First-principles data

Task: estimate the DFT-PBEsol result for AlGa3InAs2Sb3 in Cm (at 4.5 GPa).
Answer: softest optical mode frequency at q = 0 (negative if unstable) 28.85 cm^-1